HSE06 + Boltzmann transport with a constant mean free path run on CaAuBi [P6_3mc, #186], relaxed using the r2SCAN functional (remark: not checked against measurements; without dispersion, so weakly bound layers or chains may lie too far apart; its Fermi surface is small, so slight doping could change this greatly) finished: transverse ordinary magnetoresistance Δρ/ρ0 (three-axis mean, B × mean free path = 100 T·nm) = 7.6 %, transverse ordinary magnetoresistance Δρ/ρ0 (three-axis mean, B × mean free path = 1000 T·nm) = 210 %, orbital LMR at B × MFP = 100 T nm (mean of three axes) = 3.7 %, orbital LMR at B × MFP = 1000 T nm (mean of three axes) = 28 %
r2SCAN + Boltzmann transport with a constant mean free path run on LuRh3C [Pm-3m, #221], relaxed using the r2SCAN functional (remark: not checked against measurements) finished: transverse ordinary magnetoresistance Δρ/ρ0 (three-axis mean, B × mean free path = 100 T·nm) = 1.3 %, transverse ordinary magnetoresistance Δρ/ρ0 (three-axis mean, B × mean free path = 1000 T·nm) = 72 %, orbital LMR at B × MFP = 100 T nm (mean of three axes) = 0.16 %, orbital LMR at B × MFP = 1000 T nm (mean of three axes) = 1.6 %